DFT results

At the PBE level, Al3As2Sb (I-4m2) (in the Ga3As2Sb lattice) (remark: without LO-TO splitting) shows a top optical phonon of 355 cm⁻¹. According to PBE, As2BeGe (R3m) has a density of states at the Fermi level of 0.043 states/eV per atom. At the PBE level, O6SnSr2Zr (Amm2) shows a lattice constant a of 8.243 Å, a lattice constant b of 5.876 Å, a lattice constant c of 5.878 Å, a density of 5.612 g/cm³, a mean distance to the nearest neighbour of 2.221 Å and a shortest distance from Sr to its first shell of neighbours of 2.872 Å. At the PET-OMat-S (machine-learned potential) level, L11 PdPt shows an energy of formation of -0.05 eV per atom. At the PBE level, Ca2LaFeO6 (R-3) (-3.6% biaxial strain in the (0001) plane) shows a volume of 12.9 Å³ per atom. At the PBE level, ordered Sn0.25Ge0.75 (R3m) shows a density of states within about 0.2 eV of the Fermi level of 0.079 states/eV per atom. At the LDA level, ordered Mg0.5Zn0.5O (C2/m) shows a density of 4.214 g/cm³, a mean distance to the nearest neighbour of 1.922 Å, a lattice constant a of 9.972 Å, a lattice constant b of 7.745 Å, a lattice constant c of 6.434 Å and a β of the conventional cell of 129.5 °. According to LAK, Nd2NiO4 (I4/mmm) (biaxial ε_∥ = -2%, (110) plane) has a net moment of 0.86 μB per atom. According to PBE, rock-salt NaBr (Fm-3m) has a lattice constant a of 6.036 Å, a density of 3.107 g/cm³ and a mean distance to the nearest neighbour of 3.018 Å. Experimentally, it has a = 5.977 Å (cubic) and a density of 3.205 g/cm³ (cubic, 290.65 K). According to PBEsol, GeO8TiZr2 (C222) has a density of 4.741 g/cm³, a mean distance to the nearest neighbour of 1.945 Å, a lattice constant a of 5.451 Å, a lattice constant b of 10.16 Å, a lattice constant c of 5.451 Å and a mean distance from the Ge site to its 6 nearest neighbours of 1.928 Å. At the GLLB-SC level, Zn4S3Se (P3m1) (+2% uniaxial strain along [11-20]) shows a mean electron mass of 0.18 electron masses. According to PBE+U, AlFeLa2O6 (Fm-3m) (under 6 GPa) (remark: doubtful) has a volume of 11.3 Å³ per atom. At the PBEsol level, Al2Ga3InN6 (P3m1) (biaxial ε_∥ = -2.25%, (0001) plane) shows a calculated smallest direct gap of 0.897 eV. At the PBEsol level, C2MoSi (P3m1) (+3% (10-10) biaxial strain, out-of-plane dimension fixed) shows a lowest optical phonon at the zone centre (negative if imaginary) of 158.8 cm⁻¹. According to RPBE, ordered HgS0.5Se0.5 (R-3m) (remark: doubtful: it includes the strain energy of another functional's geometry) has an energy of formation of 0.23 eV per atom. According to PBE+U, Cs2O3RbV (P21/c) has a volume of 24.1 Å³ per atom.